First-principles data

Task: estimate the DFT-r2SCAN result for PrMgSn (Pnma).
Answer: states at the Fermi level per eV per atom of its element (Pr 5d) 0.96, states at the Fermi level per eV per atom of its element (Sn 5s) 0.012 and states at the Fermi level per eV per atom of its element (Sn 5p) 0.14

Task: estimate the DFT-r2SCAN result for C1 P2 Ti6 (No. 189).
Answer: states at the Fermi level per eV per atom of its element (Ti 3d) 0.56, states at the Fermi level per eV per atom of its element (C 2p) 0.050 and states at the Fermi level per eV per atom of its element (P 3p) 0.053

Task: estimate the DFT-r2SCAN result for CaMgZnIn (F-43m).
Answer: states at the Fermi level per eV per atom of its element (Ca 3d) 0.26, states at the Fermi level per eV per atom of its element (Zn 3d) 0.004, states at the Fermi level per eV per atom of its element (In 5s) 0.019 and states at the Fermi level per eV per atom of its element (In 5p) 0.39

Task: estimate the DFT-r2SCAN result for Mg1 Y3 Zn4 (No. 166).
Answer: states at the Fermi level per eV per atom of its element (Y 4d) 0.93 and states at the Fermi level per eV per atom of its element (Zn 3d) 0.012

Task: estimate the DFT-r2SCAN result for Bi1 Fe6 Y12 (No. 204).
Answer: states at the Fermi level per eV per atom of its element (Y 4d) 0.88, states at the Fermi level per eV per atom of its element (Fe 3d) 0.74, states at the Fermi level per eV per atom of its element (Bi 6s) 0.024 and states at the Fermi level per eV per atom of its element (Bi 6p) 0.23

Task: estimate the DFT-r2SCAN result for VCrSi4 (P2).
Answer: states at the Fermi level per eV per atom of its element (V 3d) 0.65, states at the Fermi level per eV per atom of its element (Cr 3d) 0.71 and states at the Fermi level per eV per atom of its element (Si 3p) 0.048

Task: estimate the DFT-r2SCAN result for Ca1 Zn4 (No. 63).
Answer: states at the Fermi level per eV per atom of its element (Ca 3d) 0.86 and states at the Fermi level per eV per atom of its element (Zn 3d) 0.007

Task: estimate the DFT-r2SCAN result for Ga2 Ir4 Mg1 Mn1 (No. 123).
Answer: states at the Fermi level per eV per atom of its element (Mn 3d) 0.51, states at the Fermi level per eV per atom of its element (Ir 5d) 0.50, states at the Fermi level per eV per atom of its element (Ga 4s) 0.016 and states at the Fermi level per eV per atom of its element (Ga 4p) 0.11

Task: estimate the DFT-r2SCAN result for Nb1 Rh6 Sn1 (No. 123).
Answer: states at the Fermi level per eV per atom of its element (Nb 4d) 0.31, states at the Fermi level per eV per atom of its element (Rh 4d) 0.54, states at the Fermi level per eV per atom of its element (Sn 5s) 0.020 and states at the Fermi level per eV per atom of its element (Sn 5p) 0.11

Q: What does DFT-r2SCAN give for Sr2Pd4InSn3 (P-4m2)?
A: The states at the Fermi level per eV per atom of its element (Sr 4d) is 0.51, the states at the Fermi level per eV per atom of its element (Pd 4d) is 0.25, the states at the Fermi level per eV per atom of its element (In 5s) is 0.055, the states at the Fermi level per eV per atom of its element (In 5p) is 0.59, the states at the Fermi level per eV per atom of its element (Sn 5s) is 0.053 and the states at the Fermi level per eV per atom of its element (Sn 5p) is 0.62.

Q: What does DFT-r2SCAN give for Cu1 Ga1 Ni2 (No. 225)?
A: The states at the Fermi level per eV per atom of its element (Ni 3d) is 0.80, the states at the Fermi level per eV per atom of its element (Cu 3d) is 0.12, the states at the Fermi level per eV per atom of its element (Ga 4s) is 0.045 and the states at the Fermi level per eV per atom of its element (Ga 4p) is 0.40.

Task: estimate the r²SCAN+rVV10 result for Ca2 Ni1 Zn1 (No. 160).
Answer: states at the Fermi level per eV per atom of its element (Ca 3d) 0.44, states at the Fermi level per eV per atom of its element (Ni 3d) 0.39 and states at the Fermi level per eV per atom of its element (Zn 3d) 0.010

Task: estimate the DFT-r2SCAN result for GdRu2P2 (I4/mmm).
Answer: states at the Fermi level per eV per atom of its element (Gd 5d) 0.34, states at the Fermi level per eV per atom of its element (Gd 4f) 0.047, states at the Fermi level per eV per atom of its element (Ru 4d) 0.35 and states at the Fermi level per eV per atom of its element (P 3p) 0.11

Q: What does DFT-r2SCAN give for Fe1 Ti1 V4 (No. 12)?
A: The states at the Fermi level per eV per atom of its element (Ti 3d) is 0.45, the states at the Fermi level per eV per atom of its element (V 3d) is 0.72 and the states at the Fermi level per eV per atom of its element (Fe 3d) is 0.35.

Q: What does DFT-r2SCAN give for BaPdP (P213)?
A: The states at the Fermi level per eV per atom of its element (Ba 5d) is 0.24, the states at the Fermi level per eV per atom of its element (Pd 4d) is 0.25 and the states at the Fermi level per eV per atom of its element (P 3p) is 0.36.

Task: estimate the r²SCAN+rVV10 result for La4Zn3Sb8 (I-42m).
Answer: states at the Fermi level per eV per atom of its element (La 5d) 0.29, states at the Fermi level per eV per atom of its element (La 4f) 0.069, states at the Fermi level per eV per atom of its element (Zn 3d) 0.003, states at the Fermi level per eV per atom of its element (Sb 5s) 0.018 and states at the Fermi level per eV per atom of its element (Sb 5p) 0.13

Q: What does DFT-r2SCAN give for Zr2MnIr (P4/mmm)?
A: The states at the Fermi level per eV per atom of its element (Zr 4d) is 0.58, the states at the Fermi level per eV per atom of its element (Mn 3d) is 0.45 and the states at the Fermi level per eV per atom of its element (Ir 5d) is 0.43.

Q: What does DFT-r2SCAN give for Mg8 Pd1 Sn2 (No. 71)?
A: The states at the Fermi level per eV per atom of its element (Pd 4d) is 0.083, the states at the Fermi level per eV per atom of its element (Sn 5s) is 0.033 and the states at the Fermi level per eV per atom of its element (Sn 5p) is 0.42.

Task: estimate the DFT-r2SCAN result for La1 Pd4 Sr3 (No. 123).
Answer: states at the Fermi level per eV per atom of its element (Sr 4d) 0.31, states at the Fermi level per eV per atom of its element (La 5d) 0.75, states at the Fermi level per eV per atom of its element (La 4f) 0.067 and states at the Fermi level per eV per atom of its element (Pd 4d) 0.076

Q: What does DFT-r2SCAN give for Cr1 Eu6 S14 Si2 (No. 143)?
A: The states at the Fermi level per eV per atom of its element (Eu 5d) is 0.081, the states at the Fermi level per eV per atom of its element (Eu 4f) is 2.34, the states at the Fermi level per eV per atom of its element (Cr 3d) is 0.58, the states at the Fermi level per eV per atom of its element (Si 3p) is 0.009 and the states at the Fermi level per eV per atom of its element (S 3p) is 0.31.

Task: estimate the DFT-r2SCAN result for Y2Au3Ga (Pmm2).
Answer: states at the Fermi level per eV per atom of its element (Y 4d) 0.68, states at the Fermi level per eV per atom of its element (Au 5d) 0.060, states at the Fermi level per eV per atom of its element (Ga 4s) 0.044 and states at the Fermi level per eV per atom of its element (Ga 4p) 0.45

Task: estimate the DFT-r2SCAN result for C1 Mg1 Ni2 Ru1 (No. 123).
Answer: states at the Fermi level per eV per atom of its element (Ni 3d) 0.19, states at the Fermi level per eV per atom of its element (Ru 4d) 0.13 and states at the Fermi level per eV per atom of its element (C 2p) 0.053

Q: What does r²SCAN+rVV10 give for As2 Sb1 Sr4 (No. 122)?
A: The states at the Fermi level per eV per atom of its element (Sr 4d) is 0.32, the states at the Fermi level per eV per atom of its element (Sb 5s) is 0.010, the states at the Fermi level per eV per atom of its element (Sb 5p) is 1.76, the states at the Fermi level per eV per atom of its element (As 4s) is 0.007 and the states at the Fermi level per eV per atom of its element (As 4p) is 1.34.

Task: estimate the DFT-r2SCAN result for Co1 Ni4 Zn1 (No. 123).
Answer: states at the Fermi level per eV per atom of its element (Co 3d) 0.90, states at the Fermi level per eV per atom of its element (Ni 3d) 0.78 and states at the Fermi level per eV per atom of its element (Zn 3d) 0.012